Computed values

Compound & Space group & Case & experimental value & Theory & Remark & Result \\
\hline
Mg$_2$In$_9$Ga & P4/mmm & substitutional tin impurity at the indium site (site 1 of 4), 5.56% Sn & - & r2SCAN & - & mean density of states in a window of roughly ±0.4 eV centred on E$_F$ 0.406 states/eV per atom \\
epsilon-Fe2N-type W$_2$C & - & substitutional gold impurity at the tungsten site, 1 in 18 & - & vdW-DF-C09 & - & mean density of states in a window of roughly ±0.4 eV centred on E$_F$ 0.479 states/eV per atom \\
Y$_4$PtGa$_3$ & P1 & neutral antisite gallium on the yttrium sublattice (next to 3 Ga and 4 Pt), 32-atom cell & - & r2SCAN & - & mean density of states in a window of roughly ±0.4 eV centred on E$_F$ 0.659 states/eV per atom \\
RhMn$_3$Te$_8$ & - & neutral vacant manganese site in a sheet, 36-atom cell, from the pure elements & - & MACE-MPA-0 (machine-learned potential) & doubtful & ΔE$_f$ 1.95 eV \\
Mn$_2$ZnC (10$\bar{1}$0) & P6$_3$/mmc & 4.9 Å film & - & r2SCAN & - & net magnetic moment μ 1.58 μB per atom \\
MnFeSi$_4$ & P4/mmm & substitutional lead impurity at the silicon site (next to 4 Mn and 1 Si), 1 in 36 & - & rev-vdW-DF2 & doubtful: it includes the strain energy of another functional's geometry & substitutional energy 3.22 eV \\
AgBi2O3F & P21/m & - & - & PBEsol & - & shear sound speed (polycrystalline) 1.604 km/s; θ$_D$^el 211.6 K \\
KTiS$_2$ & R$\bar{3}$m & - & - & PBEsol & - & cell volume per atom 19.7 Å³/atom \\
TaIrRh & P6$_3$/mmc & neutral antisite iridium on the tantalum sublattice, 36-atom cell, from the pure elements & - & HSE06 & doubtful: it includes the strain energy of another functional's geometry & ΔE$_f$ 3.50 eV \\
Zr$_4$NO (1 1 0) & I4$_1$md & 5.4 Å film & - & vdW-DF3-opt2 & doubtful: it includes the strain energy of another functional's geometry & γ$_{surf}$ 2.42 J/m^2 \\
CaZnOS (11$\bar{2}$0) & P6$_3$mc & 7.5 Å film & - & r2SCAN+D3(BJ)-ATM & - & VBM depth below vacuum 5.45 eV \\
MgRuGa2 & P21/c & - & - & PET-OMat-S (machine-learned potential) & - & min. optical phonon freq. at Γ (imag. as negative) 49.47 cm^-1 \\
Hf$_2$Zr$_3$BN$_4$ & C2/m & - & - & SCAN+rVV10 & - & mean density of states in a window of roughly ±0.4 eV centred on E$_F$ 0.253 states/eV per atom \\
Y$_3$NiAl$_3$Ge$_2$ (10$\bar{1}$0) & P$\bar{6}$2m & 6.0 Å film & - & optB86b-vdW & - & E$_{vac}$ − E$_F$ 3.50 eV \\
In$_2$Sn$_5$ (1 0 0) & Immm & 6.7 Å film & - & PBEsol & doubtful & mean density of states in a window of roughly ±0.2 eV centred on E$_F$ 0.468 states/eV per atom \\
MoCo$_3$Al$_2$ & P4/mmm & - & - & PBEsol & - & mean density of states in a window of roughly ±0.4 eV centred on E$_F$ 0.584 states/eV per atom \\
AgIn (10$\bar{1}$0) & P6/mmm & 8.2 Å film & - & PBEsol & doubtful & mean density of states in a window of roughly ±0.2 eV centred on E$_F$ 0.340 states/eV per atom \\
Ir$_2$NiCu$_2$Al$_3$ & Cmm2 & - & - & r2SCAN & - & mean density of states in a window of roughly ±0.4 eV centred on E$_F$ 0.487 states/eV per atom \\
MgZn$_4$S$_4$Se (1 0 0) & Imm2 & 5.8 Å film & - & BEEF-vdW & - & EA 3.85 eV \\
YAuO (1 0 0) & P4/nmm & 5.7 Å film & - & HISS+SOC & - & EA 2.98 eV \\
IrPb$_4$ & P4/nbm & - & - & PET-MAD-S 1.6 (machine-learned potential) & - & elastic tensor component C$_{44}$ 17.12 GPa; highest zone-center phonon frequency of the computed cell 106.3 cm^-1; Voigt-Reuss-Hill Poisson ratio ν$_{VRH}$ 0.310; speed of sound (longitudinal, polycrystalline) 2.393 km/s; shear sound speed (polycrystalline) 1.256 km/s; θ$_D$^el 139.5 K \\
La$_5$CS$_4$ & I4/m & - & - & MACE-MPA-0 (machine-learned potential) & without LO-TO splitting & highest phonon wavenumber at q = 0 (without LO–TO splitting) 240 cm^-1 \\
NaCu4S4 & P-3m1 & I substituting for S (next to 4 Cu), 25% I & - & r2SCAN+rVV10 & - & mean density of states in a window of roughly ±0.4 eV centred on E$_F$ 0.343 states/eV per atom \\
Nb$_2$Pt & C2/m & - & Nb2Pt (P42/mnm): band gap 0 eV (a metal, no gap) & HSE06 & - & calculated electronic band gap 0.00 eV \\
Fe$_2$Pd$_8$Pt & C2/m & - & - & MACE-MPA-0 (machine-learned potential) & - & cell volume per atom 14.9 Å³/atom \\
TaMn4Ga & F-43m & neutral Ga-on-Mn antisite, 24-atom cell & - & HISS & - & mean density of states in a window of roughly ±0.4 eV centred on E$_F$ 0.229 states/eV per atom; electron spin polarization in an energy window around E$_F$ -43.30 %; total spin moment m$_s$ of the cell 50.2 μB; highest spin moment of any atom 3.732 μB \\
TaPtAl & F-43m & neutral Al vacancy, 24-atom cell & - & PBEsol & doubtful & total spin moment m$_s$ of the cell 0.124 μB; highest spin moment of any atom 0.016 μB \\
Rb$_2$NaAs & Cmcm & - & - & LDA & doubtful: the gap is so narrow that the bands may be crossed or inverted & calculated electronic band gap 0.06 eV \\
Nb$_2$CuSn & P4/mmm & neutral vacant copper site, 32-atom cell, from the pure elements & - & r2SCAN+SOC & doubtful: it includes the strain energy of another functional's geometry & ΔE$_f$ 1.71 eV \\
CaBi$_2$HfO$_6$ & R3 & substitutional antimony impurity at the bismuth site (site 2 of 2), 1 in 6 & - & r2SCAN & - & substitutional energy 0.03 eV \\
ScSbNi$_2$O$_6$ & R3 & substitutional vanadium impurity at the nickel site (site 2 of 2), 1 in 8 & - & r2SCAN & doubtful: two programs disagree under PBEsol & highest spin moment of any atom 2.408 μB \\
PaP2 & P4/nmm & Sr substituting for Pa, 1 in 8 & - & r2SCAN & doubtful & mean density of states in a window of roughly ±0.4 eV centred on E$_F$ 0.569 states/eV per atom \\